formula & symmetry & theory & result & experiment \\
\hline
monoclinic RuInAs$_2$ & Pm, No. 6 & r²SCAN+rVV10 & density 7.97 g/cm^3; E$_{hull}$ (compound itself excluded from the hull) 139 meV/atom; cohesive energy (E$_{coh}$) 4.12 eV per atom; DOS(E$_F$) 0.22 per eV per atom & - \\
hexagonal MoRh$_2$Cu & P6$_3$/mmc, No. 194 & r²SCAN & density 11.00 g/cm^3; E$_{hull}$ (compound itself excluded from the hull) 152 meV/atom; cohesive energy (E$_{coh}$) 5.14 eV per atom; DOS(E$_F$) 0.76 per eV per atom & - \\
Sn2C & C2/m & r²SCAN & density 4.89 g/cm^3; E$_{hull}$ (compound itself excluded from the hull) 145 meV/atom; cohesive energy (E$_{coh}$) 4.57 eV per atom; DOS(E$_F$) 0.40 per eV per atom & - \\
tetragonal Cr$_2$CoGa & P4$_2$/mmc, No. 131 & r²SCAN & density 7.43 g/cm^3; E$_{hull}$ (compound itself excluded from the hull) 92 meV/atom; cohesive energy (E$_{coh}$) 3.64 eV per atom; DOS(E$_F$) 0.52 per eV per atom & - \\
monoclinic TiSnO$_2$ & P2/m, No. 10 & r²SCAN+U+rVV10 & density 5.53 g/cm^3; E$_{hull}$ (compound itself excluded from the hull) 70 meV/atom; DOS(E$_F$) 0.17 per eV per atom & - \\
tetragonal TiV$_4$NiGa$_2$ & P-4m2, No. 115 & r²SCAN & density 6.83 g/cm^3; E$_{hull}$ (compound itself excluded from the hull) 84 meV/atom; cohesive energy (E$_{coh}$) 4.49 eV per atom; DOS(E$_F$) 0.89 per eV per atom & - \\
hexagonal Lu$_2$MnO$_3$(CN$_2$) & P-6m2, No. 187 & r²SCAN+rVV10 & density 7.01 g/cm^3; E$_{hull}$ (compound itself excluded from the hull) 100 meV/atom; cohesive energy (E$_{coh}$) 6.52 eV per atom & - \\
monoclinic Cu$_2$Ru$_2$O$_5$ & C2/m, No. 12 & r²SCAN & density 6.16 g/cm^3; E$_{hull}$ (compound itself excluded from the hull) 97 meV/atom; cohesive energy (E$_{coh}$) 4.71 eV per atom & - \\
rhombohedral CuMoO$_2$ & R-3m, No. 166 & r²SCANh & density 7.47 g/cm^3; E$_{hull}$ (compound itself excluded from the hull) 264 meV/atom & - \\
monoclinic ordered Ge$_{0.5}$Si$_{0.5}$O$_2$ & P2/c, No. 13 & r²SCAN & density 5.45 g/cm^3; E$_{hull}$ (compound itself excluded from the hull) 124 meV/atom; cohesive energy (E$_{coh}$) 5.61 eV per atom & - \\
MnZn2Ga2P4 & P3m1 & r²SCAN+rVV10 & density 4.41 g/cm^3; E$_{hull}$ (compound itself excluded from the hull) 27 meV/atom; cohesive energy (E$_{coh}$) 3.42 eV per atom & - \\
trigonal H$_2$Si$_2$O$_3$ & P321, No. 150 & r²SCAN & density 1.65 g/cm^3; E$_{hull}$ (compound itself excluded from the hull) 29 meV/atom; cohesive energy (E$_{coh}$) 5.13 eV per atom & H2Si2O3 (R-3): density = 1.88 g/cm³ (293 K) \\
orthorhombic Cs$_4$Mn$_3$(AsF$_6$)F$_9$ & Cmcm, No. 63 & r²SCAN+U & density 3.99 g/cm^3; E$_{hull}$ (compound itself excluded from the hull) 74 meV/atom & - \\
monoclinic BeAl$_2$SiN$_4$ & Pc, No. 7 & r²SCAN & density 3.27 g/cm^3; E$_{hull}$ (compound itself excluded from the hull) 19 meV/atom; cohesive energy (E$_{coh}$) 5.85 eV per atom & - \\
orthorhombic VWN$_3$ & P2$_1$2$_1$2, No. 18 & r²SCAN & density 8.80 g/cm^3; cohesive energy (E$_{coh}$) 5.99 eV per atom; DOS(E$_F$) 0.408 per eV per atom & - \\
monoclinic BiOS & P2, No. 3 & r²SCAN+rVV10 & density 7.25 g/cm^3; E$_{hull}$ (compound itself excluded from the hull) 37 meV/atom; cohesive energy (E$_{coh}$) 3.79 eV per atom & - \\